Simulation summary

silicon contacted by amorphous Ti$_{0.50}$Si$_{0.50}$ (sample 14) with Ga in place of Si at site 4 of plane 3 (4 neighboring Si atoms) was studied in a tunnelling model on r²SCAN (VASP, relaxed, force limit: 0.01), where its log10 of the contact resistivity in Ω cm² equals -9.10.